{"compound": "Cs4PdAs2S8", "space_group": "P-1", "method": "r2SCAN+rVV10", "electron effective mass me* at 2° to [10−1] [m_0]": 1.7, "electron effective mass me* at 18° to [101] [m_0]": 27}
{"compound": "Ta2Ru3Ge", "space_group": "P4/mmm", "method": "r2SCAN", "EFG Vzz (Ta) [×10²¹ V/m²]": 10.3, "ηQ(Ta)": 0.00, "Ta quadrupolar coupling magnitude [MHz]": 788, "highest pure quadrupole resonance frequency of tantalum [MHz]": 169, "EFG Vzz (Ge) [×10²¹ V/m²]": -3.92, "ηQ(Ge)": 0.01}
{"compound": "Zr2AgGa2", "space_group": "P4/mbm", "method": "r2SCAN", "color coordinate L*": 76, "CIELAB red-green coordinate a*": 2, "CIE 1976 b* coordinate": 0.00, "CIELAB chroma": 2}
{"compound": "Ba8PdAu2", "space_group": "C2/m", "method": "r2SCAN", "EFG Vzz (Pd) [×10²¹ V/m²]": -3.65, "ηQ(Pd)": 0.92, "Pd quadrupolar coupling magnitude [MHz]": 58.2, "highest pure quadrupole resonance frequency of palladium [MHz]": 15.6}